Computed values

| crystal | symmetry | system | theory | remark | result |
|---|---|---|---|---|---|
| SnO | Cmce | (111) surface, ending in SnO over O | r2SCAN+rVV10 | - | surface energy 0.29 J/m² |
| Fe2Co2Ge | R-3m, rhombohedral | (0001)-oriented surface, top layer a half layer of Ge, then Co | r2SCAN | - | work function 4.73 eV |
| C-type yttrium oxide | - | fluorine–nitrogen defect pair (F_O–N_O) | HSE06 | F_O–N_O(+5) may not be converged | transition level above valence band (+5/+3) 0.96 eV; transition level below conduction band (+5/+3) 4.70 eV |
| CaGa4O7 | C2/c, monoclinic | (100)-oriented surface, top layer a half layer of CaO, then 2 O | r2SCAN | - | empty surface states below conduction bottom 0.11 eV; tensile surface stress averaged over directions -0.7 N/m |
| Mg3WN4 | Pmn21 | Co on Mg's site, site 4b at 0.25 0.33 0.5 | r2SCAN with HSE06 band edges | - | zero phonon line (electron capture at charge +1) 3.40 eV; relaxation energy (electron capture at charge +1) 0.48 eV; mean phonon energy (electron capture at charge +1) 82 meV; lower bound on the Huang Rhys factor (electron capture at charge +1) 5.9; classical barrier to nonradiative capture (electron capture at charge +1) 4.42 eV; emission peak if radiative (electron capture at charge +1) 2.92 eV |
| Mn2CrSbO6 | P2_1/c, monoclinic | (010)-oriented surface, top layer 2 O, then MnO, from the bulk band edges | r2SCAN+U | - | ionization energy 5.59 eV |
| Ag2InGaS4 | I-4, tetragonal | (102)-oriented surface, top layer S, then Ag2InGaS3, from the bulk band edges | HSE06 | - | ionization energy 6.47 eV |
| WC-type zirconium monotelluride | - | (0001)-oriented surface, top layer a half layer of Te, then Zr | r2SCAN | - | tensile surface stress averaged over directions 2.0 N/m |
| L10 TiGa | P4/mmm, tetragonal | (101)-oriented surface, top layer TiGa, then TiGa | r2SCAN | - | surface energy 1.71 J/m² |
| In2TeSe4 | I4/m | Se vacancy | r2SCAN+rVV10 with HSE06 band edges | further charges may be stable | emission width at 300 K (hole capture at charge -2) 0.39 eV |
| Ti3.667V1.333Se4 | I4/m, tetragonal | disordered solid solution | r2SCAN | - | volume 18.1 Å³ per atom |
| strontium gallate (SrGa2O4) | P2_1/c, monoclinic | gallium-on-strontium antisite defect (Ga_Sr), reduced coordinates (0.46, 0.74, 0.15), position 4e | r2SCAN with HSE06 band edges | - | transition level above valence band (+1/0) 3.55 eV; transition level below conduction band (+1/0) 1.38 eV; transition level above valence band (0/-1) 3.70 eV; transition level below conduction band (0/-1) 1.23 eV |